Crystal & Space group & Case & Method & Bulk modulus [GPa] \\
\hline
Mg$_{2}$ZnSe$_{2}$Te & I$\bar{4}$m2 & - & PBEsol & 48 \\
MnWP$_{2}$ & P6$_{3}$/mmc & - & PBEsol & 210 \\
CsVN2 & Fd-3m & - & HSE06 & 120 \\
CaMgSc$_{8}$Cd$_{2}$Zn$_{4}$ & P2/m & - & MACE-MPA-0 (machine-learned potential) & 54 \\
AlTaO$_{4}$ & Cmcm & - & PBEsol & 98 \\
Cs$_{2}$AgAuSe$_{2}$ & P$\bar{6}$m2 & - & PBEsol & 34 \\
Mg$_{2}$Y$_{2}$Rh$_{4}$SnSi$_{3}$ & P$\bar{1}$ & P$\bar{1}$ chemical order, 42% hetero-pairs & MACE-MPA-0 (machine-learned potential) & 105 \\
Ca2GeSb2 & Cmc21 & - & PET-OMat-S (machine-learned potential) & 37 \\